First-principles data

* amorphous indium gallium zinc oxide with an atomic ratio of In:Ga:Zn = 3:1:1, In atom (bonded to 5 O and 1 H; to 6 O without the defect; 2.32 Å from the defect) at an O vacancy holding one H (charge +1; as H on metal; the missing O was bonded to 2 In, 1 Ga and 1 Zn; nearest metals Ga at 1.8 Å, Zn at 2.3 Å, In at 2.6 Å, In at 2.9 Å and In at 3.1 Å): r²SCAN (remark: not checked against measurements; a learned potential made the glass; without the cell's charged background, about 0.2 eV higher per unit of positive charge; with the core hole its sign may differ) ΔEB(In 1s, initial state) with respect to the pristine-film In average 0.17 eV, initial-state In 1s core-level binding energy shift relative to the same atom in the defect-free structure 0.48 eV
* H-covered Ir(111) at a coverage of 15.7 H atoms/nm², starting from the clean surface, reaction H(g) → H(surface), 0.76 nm² cell: rev-vdW-DF2//r2SCAN+rVV10 (remark: r2SCAN+rVV10 missed its lab check) avg. reaction energy, zero to current coverage -2.88 eV
* SiHI2 adsorbed on Si-terminated CoSi2(111) precovered with 1.3 iPr-amd per nm², 1.49 nm² cell, iPr-amd: N,N'-diisopropylacetamidinate: rev-vdW-DF2 smallest bond length between Si of the adsorbate and Co of the surface 2.25 Å, nearest-neighbour distance from adsorbate Si to surface Si 2.80 Å, largest I-Si bond length inside the adsorbate 2.59 Å, intra-adsorbate Si–H bond length 1.51 Å
* amorphous indium gallium zinc oxide with an atomic ratio of In:Ga:Zn = 1:3:6, In atom (bonded to 5 O; 3.50 Å from the defect) at an O vacancy (charge +2; the missing O was bonded to 1 Ga and 3 Zn; nearest metals Zn at 2.0 Å, Zn at 2.5 Å, Zn at 2.8 Å, Zn at 2.8 Å and Ga at 3.0 Å): HSE06 on r2SCAN geometries (remark: such values missed their lab check, which had only other elements; a learned potential made the glass; includes a lasting rearrangement of the glass; the sign means little, as η is near 1) C_Q (e²qQ/h) of ¹¹⁵In 263 MHz
* N diffusion along the coincidence interface of Cu(111) with N-terminated WC-type TaN(0001), matched at 4:3 surface cells, rotated by 30°, TaN strained by -0.6% and -0.6%: GGA-PBEsol (remark: the same calculation in r2SCAN missed its lab check; an idealized interface) Em(N_i) along [-101] 1.10 eV, Em(N_i) along [1-21] 1.10 eV
* low quartz (SiO2), Zr_{Si}–Cu_{i} complex, charge +2, spin 1/2, about C1 symmetry, nucleus: O with 1 Si at 1.66 Å, 1 Cu at 1.88 Å and 1 Zr at 2.06 Å, 1.88 Å from the atom with the most spin: HSE smallest-magnitude principal value of the ¹⁷O hyperfine tensor -17.7 MHz, ¹⁷O A-tensor eigenvalue of intermediate magnitude -17.9 MHz, principal component of A(¹⁷O) with the largest absolute value -56.1 MHz, core spin-polarisation contribution to A_iso(¹⁷O) 9.43 MHz
* indium gallium oxide (amorphous, 1 In per 5 Ga), Ga atom (neighbours O at 1.82, 1.83, 1.90, 2.15 and 2.26 Å; nearest metal Ga at 2.90 Å), defect-free, quenched sample 7: r2SCAN ΔSCF (remark: not checked against measurements; a learned potential made the glass) Ga 2p binding energy relative to the average for gallium in the defect-free film 0.27 eV
* the reaction SiH4* → SiH3* + H* on Ni/Si-terminated NiSi(111) precovered with 1.9 Me-amd per nm², 1.54 nm² cell, Me-amd: N,N'-dimethylacetamidinate: rev-vdW-DF2 (remark: this method missed its lab check on clean surfaces' barriers; the search may have missed a lower arrangement of the layer) apparent activation energy relative to the gas-phase reactant 0.02 eV
* intermediate in the aqueous cleavage of the Si-C bond of Si(OH)2F-CH2SiH3 (a cluster model of SiC or SiCO) by OH⁻ with N(CH3)4⁺, 3 further explicit waters, etchant at 1 mol/L, its parts already together, associative path; at this point: adduct: B3LYP-D4/C-PCM Si–C(leaving group) distance 1.886 Å
* wurtzite AlN, C_{N}, charge +5, C relaxed off the site, like an interstitial beside a vacancy: r²SCAN shortest C–N distance among the neighbors of C and of its initial site 1.20 Å, C–N bond-stretching force constant (closest N atom among the neighbours of C and of its original site) 84.4 eV/Å², shortest C–Al distance among the neighbors of C and of its initial site 2.00 Å, C–Al bond-stretching force constant (closest Al atom among the neighbours of C and of its original site) 8.3 eV/Å², carbon–aluminum separation (2nd closest Al atom neighbouring C or its initial position) 2.38 Å, spring constant for stretching between carbon and the 2nd closest aluminum atom adjacent to it or to its initial position 3.4 eV/Å²
* the reaction Rh(EtCp)(cod)* → Rh(cyclo[CCH2CH2CHCHCH2CH2CH])(EtCp)* + H* on Rh(211) precovered with 7.3 CO per nm², 1.78 nm² cell, cod: 1,5-cyclooctadiene: RPBE//rev-vdW-DF2 apparent activation energy relative to the gas-phase reactant 2.66 eV, ΔEa,app (covered − clean), with gas-phase reference states 1.74 eV
* a free-standing (-111) film of 5 cation layers cut from monoclinic (P21/c) Hf0.5Zr0.5O2, Hf and Zr in alternate planes, with 5 H2O taken up on each face per 44 Å² cell: r2SCAN+rVV10 (remark: not checked against measurements; some molecules are loosely bound and turn easily; sensitive to the arrangement of H) relaxation of the metal-layer spacing d_1,2 compared with the bulk crystal (first layer on the side with the higher vacuum energy level) 0.0 %, relaxation of the metal-layer spacing d_2,3 compared with the bulk crystal (first layer on the side with the higher vacuum energy level) 0.3 %
* Pca2₁ Hf0.5Zr0.5O2 with 12.5% Y on cation sites and 6.25% F on anion sites, stress-free, one quasi-random Hf14Zr14Y4O60F4 cell: GGA-PBEsol mean static dielectric constant at fixed strain 23.1, ε11^S (static, a = long axis) 20.2, b-axis static k value at fixed strain 24.3, static dielectric constant parallel to the polarization axis c at constant strain 24.8
* clean anatase TiO2(101), surface Ti atom (bonded to 5 O, and to C of the adsorbate; 0.8 Å below the adsorbate-free surface's top heavy atom) beside intact adsorbed CO, coverage 0.86 per nm²: PBEsol ΔSCF on r2SCAN+rVV10 geometries (remark: its calibration, in a metal, may not carry over; less sure for a transition metal in a compound) Ti 2p3/2 binding energy (referenced to the vacuum level of the adsorbate-free surface, calibrated to one measured line) 462.97 eV
* the reaction Si2Cl6* → 2 SiCl3* on Mo/Si-terminated tetragonal MoSi2(110): rev-vdW-DF2 (remark: not checked against measurements) ΔrE for separately adsorbed species -1.13 eV
* N on C's site near the interface of SiO2 on the polar faces of 4H-SiC, 6.4 Å into the 4H-SiC from interface 1, the Si face, (0001), of 4H-SiC against SiO2, at a site bonded to 4 Si: TASK (remark: one site in one model; shallow levels aren't counted) lowest-energy charge state throughout the 4H-SiC gap 1 e
* diamond cubic Si, Au_{Si}–Te_{Si} complex, charge 0, spin 1/2, about Cs symmetry, nucleus: Si with 4 Si at 2.34 to 2.36 Å, 5.77 Å from the atom with the most spin, mean of 2 alike: r2SCAN on HSE06 geometries (remark: the isotropic part lacks core polarization) ²⁹Si isotropic hf coupling (Axx + Ayy + Azz)/3 -11.8 MHz, ²⁹Si anisotropic hyperfine parameter b (with A∥ = a + 2b) -2.15 MHz
* polar o-HfO2 co-doped on the cation sublattice with Al (6.25%) and W (3.12%), stress-free, one quasi-random Hf29Al2WO64 cell, lowest unconstrained path found for polarization reversal in 32 formula units: r²SCAN (remark: not checked against measurements) polarization reversal barrier 33.2 meV per formula unit
* elementary step CHCHCCH* → C2H2* + CHC* on HfN(100) with mixed Hf/N termination: RPBE//rev-vdW-DF2 (remark: not checked against measurements) ΔrE for separately adsorbed species 0.55 eV
* a Ge dangling bond (backed by two Ge and one Si) near the interface of SiO2 on relaxed Si0.25Ge0.75(001), 0.5 Å into the Si0.25Ge0.75 from interface 2, total charge 0, reaction: Ge• + HF → Ge-F + H: r2SCAN+rVV10 (remark: one path at one site in one model; a route with other bond changes is lower; not checked against measurements) transition-state energy relative to the isolated neutral dangling bond and gas-phase HF 1.43 eV
* tetragonal HfSiO4 (I4_1/amd), Al_{Si}–H_{i} complex, charge -1, spin 1/2, about C1 symmetry, nucleus: Al with 4 O at 1.73 to 1.75 Å and 1 H at 1.93 Å, part of the defect, 1.93 Å from the atom with the most spin: PBEsol on HSE06 geometries (remark: this charge is never the stable one) ²⁷Al nuclear quadrupole coupling constant (NQCC) -8.70 MHz, N↑ − N↓ in the atom's Voronoi cell 0.007 electrons
* Ru(0001) (clean surface), C atom (bonded to O and 2 C, and to Ru of the surface; one of 2 alike) of intact adsorbed acetylacetone (enol), coverage 0.99 per nm²: PBEsol ΔSCF on r2SCAN+rVV10 geometries (remark: not checked against measurements) core-level C 1s binding-energy shift (relative to C bonded to O and 2 C in gaseous Hacac, C-O 1.25 Å, C-C 1.43 to 1.50 Å, after adding the adsorbate-free surface's work function) -1.57 eV
* an extra Ni atom in porous organosilicate glass (SiCOH) with two methyl groups to three Si, charge 0, mean over cells' lowest sites: DD-PBE0 on r2SCAN geometries (remark: not checked against measurements; the glass is a bond-switching model; this method may prefer other sites) E_sol (ref. free Ni atom) 0.71 eV
* Ni(111) (clean surface), O atom (in C5MoO5; bonded to C; one of 2 alike) of reacted Mo(CO)6 (split into C5MoO5 (on Ni) and CO (on Ni)), coverage 1.20 per nm²: RPBE ΔSCF on r2SCAN+rVV10 geometries (remark: its lab check passed, but had no case like this; other products may be lower; a charge-transfer final state, so the main line may lie higher) EB(O 1s) (EF = 0, calibrated to one experimental line) 532.14 eV
* SiO2 on (001)-oriented Si (structure model 2), Si dangling bond (backed by three Si, a model of the Pb1 centre) near the interface, 1.1 Å into the Si from interface 2, total charge 0, reaction: Si• + HF → Si-F + H: HSE (remark: one path at one site in one model; the released atom ends up bonded, not free; an end point may not be fully relaxed; not checked against measurements) energy of the reaction-path starting point relative to the neutral dangling bond and HF at infinite separation 0.05 eV, transition-state energy relative to the isolated neutral dangling bond and gas-phase HF 1.37 eV
* excess Ir atom in non-crystalline GeSe2, mean over cells' lowest sites: DD-PBE0 on r2SCAN geometries (remark: not checked against measurements; a learned potential made the glass; the guest binds to a flaw of the glass in some cells; inside a band) (2+/+) level relative to the valence band maximum -0.12 eV
* gas-phase dissociation SeH(hmds) → Se(hmds) + H, hmds: bis(trimethylsilyl)amido: ωB97M-V//ωB97X-D3(BJ) (remark: not checked against measurements) BDE at 0 K 2.80 eV
* excess Zn atom in non-crystalline SrTiO3, charge +2, mean over cells' lowest sites: r²SCAN (remark: a learned potential made the glass) Bader effective charge of Zn, positive for electron loss 1.27 e, total spin magnetic moment 0.0 μ_B
* O-covered Au(111) at a coverage of 20.6 O atoms/nm², starting from the clean surface, reaction O(g) → O(surface), 0.87 nm² cell: rev-vdW-DF2//r2SCAN+rVV10 (remark: r2SCAN+rVV10 missed its lab check; a rebuilt layer, which a real surface needn't reach) avg. reaction energy, zero to current coverage -3.25 eV
* indium zinc oxide (amorphous, 1 In per 3 Zn), O atom (bonded to 2 In and 2 Zn; 3.14 Å from the defect) at an O vacancy holding one H (charge +1; as H on metal; the missing O was bonded to 3 In and 1 Zn; nearest metals In at 2.0 Å, In at 2.3 Å, Zn at 2.6 Å, In at 2.7 Å and In at 3.6 Å): HSE06 on r2SCAN geometries (remark: such values missed their lab check; a learned potential made the glass) ¹⁷O quadrupole coupling constant (C_Q) 2.79 MHz
* amorphous In-Ga-Zn oxide (In:Ga:Zn = 5:1:6), O atom (neighbours Ga at 1.90 Å (which has 4 O), Zn at 2.01 Å (4 O), In at 2.08 Å (5 O), Zn at 2.18 Å (5 O)), defect-free, quenched sample 5, 1 eV broadening, energy scale calibrated to ZnO's measured peak: r2SCAN with a full core hole (remark: such values missed their lab check; a learned potential made the glass) O K-edge onset energy (σ = 0.25 Mb) 532.07 eV, spectral centroid Ec of the oxygen K-edge absorption in the range 528 to 548 eV 538.46 eV, X-ray absorption peak energy Ep (O K edge, 1st of 2 peaks) 535.2 eV, O K-edge absorption peak energy (2nd of 2 peaks) 540.3 eV
* NbN (P-6m2), Bi migration by the vacancy mechanism, on N's site, paired with a vacancy of N: RPBE on r2SCAN geometries (remark: the same calculation in r2SCAN missed its lab check; an upper bound) diffusion activation energy at constant vacancy concentration 3.19 eV